First-principles data

trigonal Nd2GeCl2 (P-3m1) was studied in r2SCAN+rVV10 shifted to the HSE06 gap (remark: 4f levels left out), where its α_dir(589 nm) equals 35 per μm.
Within HSE06, the N-Sr pair (N_O–Sr_La) in rhombohedral LaAlO3 (remark: the host may rearrange around N_O–Sr_La(+1)) is found to have a metastable transition level ε(+/0) measured from the VBM of 1.58 eV and a metastable donor ionization energy (+/0) of 3.88 eV.
Within r²SCAN, cubic TiV2Rh (F-43m) is found to have a D_sw of 2340 meV Å² and an A_ex of 13 pJ/m.
tetragonal ScFeSi (I4/mmm) was studied in r2SCAN + SOC, where its μ_orb of Fe (spins ∥ c) equals 0.050 μ_B, its μ_orb of Si (spins ∥ c) equals -0.001 μ_B, its m_L(Sc) with spins along the a direction equals -0.007 μ_B, its m_L(Fe) with spins along the a direction equals 0.056 μ_B and its m_L(Si) with spins along the a direction equals -0.002 μ_B.
Holes in Ca2Sn (Pnma) was studied in HSE06 + SOC, where its Seebeck coefficient (1e+21 cm⁻³ doping, 300 K) equals 8 μV/K.
Within r2SCAN+rVV10, Y6PtTe5 (C2/m) is found to have a main component V_zz of the EFG tensor at Pt of -8.08 ×10²¹ V/m² and an asymmetry parameter η of the Pt EFG tensor of 0.14.
An O vacancy in orthorhombic Ba2OSe (Pmn21) was studied in r2SCAN+rVV10 with HSE06 band edges (remark: further charges may be stable), where its classical ΔE_b for nonradiative electron capture at charge +2 equals 0.51 eV.
Within r2SCAN with HSE06 band edges, a Sb-for-Ge substitution in α-cristobalite GeO2 (P41212) (in the growth that favours it most) is found to have a formation energy for E_F in the middle of the band gap of 1.15 eV.